DFT results

ZrN [Fm-3m, #225], Nb impurity, chemical potentials bounded by the elemental phases or spontaneous vacancy formation, competing compounds not considered by PBEsol on r2SCAN geometries (remark: not checked against measurements) → activation energy for interstitial diffusion at equilibrium under Zr-rich conditions, referenced to the most stable site 10.29 eV, activation energy for interstitial diffusion at equilibrium under N-rich conditions, referenced to the most stable site 13.27 eV
ZrB2 [P6/mmm, #191], In impurity, chemical potentials bounded by the elemental phases or spontaneous vacancy formation, competing compounds not considered by RPBE on r2SCAN geometries (remark: not checked against measurements; may not be converged with the cell's size; this route is in doubt) → activation energy for interstitial diffusion at equilibrium under Zr-rich conditions, referenced to the most stable site 9.92 eV, activation energy for interstitial diffusion at equilibrium under B-rich conditions, referenced to the most stable site 12.53 eV